| formula | symmetry | system | theory | remark | result |
|---|---|---|---|---|---|
| KAgRuF6 | P312 | neutral Ag interstitial, 27-atom cell | hybrid DFT (HSE06) | doubtful | computed largest gap near EF 1.498 eV |
| Fr2LaAgBr6 | Fm-3m, no. 225 | point defect Cl_{Br}, sublattice concentration 1/18 | hybrid DFT (HSE06) | - | computed largest gap near EF 4.551 eV; computed energy gap between occupied and unoccupied states 4.551 eV |
| Al2NP | Pmc21 | - | r2SCAN+D3(BJ)-ATM | - | computed largest gap near EF 0.998 eV; computed energy gap between occupied and unoccupied states 0.998 eV |
| ordered In0.375Ga0.625Se | P3m1, no. 156 | point defect Sn_{Ga} (site 4 of 5), sublattice concentration 1/15 | r2SCAN+D3(BJ) | doubtful | computed largest gap near EF 0.672 eV |